First-principles data

PBEsol gives ZnHg$_{3}$S$_{4}$ (zinc mercury sulfide) (Cm, monoclinic) a density of 6.920 g/cm³, a mean distance to the nearest neighbour of 2.437 Å, a lattice constant a of 15.08 Å, a lattice constant b of 4.054 Å, a lattice constant c of 7.045 Å and a β of the conventional cell of 117.6 °.

PET-OMAD-S (machine-learned potential) predicts that Mg3Zn2O5 (C2/m) (-1.6% biaxial strain in the (001) plane) has an energy relative to the unstrained cell of 5.305 meV/atom and a mean in-plane stress, positive in tension of -5.660 GPa.

PW91 gives trimanganese silicide (Pm$\bar{3}$m, cubic) a density of states within about 0.2 eV of the Fermi level of 1.077 states/eV per atom, a mean Fermi velocity of 1.893 10⁵ m/s, a spin polarisation near the Fermi level of 49.05 %, a shear modulus (Hill average) of 52.58 GPa, a Young's modulus (Hill average) of 143.5 GPa and an elastic constant C11 of 189.2 GPa.

r2SCAN gives Zr$_{2}$TiPtSi$_{4}$ (zirconium titanium platinum silicide) (Pm, monoclinic) (biaxially strained by +2% in the (100) plane) a lattice constant a of 5.181 Å, a lattice constant b of 3.884 Å, a lattice constant c of 6.629 Å, a density of 6.777 g/cm³, a mean distance to the nearest neighbour of 2.542 Å and a shortest distance from Si to its first shell of neighbours of 2.423 Å.

LDA predicts that wurtzite aluminum antimonide (P6$_{3}$mc, hexagonal) has a calculated smallest direct gap of 0.849 eV. As measured, AlSb (zincblende, F-43m) has a smallest direct gap of 2.22 eV.

GFN1-xTB (tight binding) predicts that InGa$_{2}$P$_{3}$ (indium gallium phosphide) (I$\bar{4}$m2, tetragonal) has a volume of 23.4 Å³/atom.

SCAN gives PbMoO$_{3}$ (lead molybdenum oxide) (Pm$\bar{3}$m, cubic) (at a pressure of 20 GPa) a density of states within about 0.2 eV of the Fermi level of 0.359 states/eV per atom.

rev-vdW-DF2 predicts that Mo$_{2}$S$_{3}$Se (P3m1, trigonal) has a volume of 18.5 Å³/atom.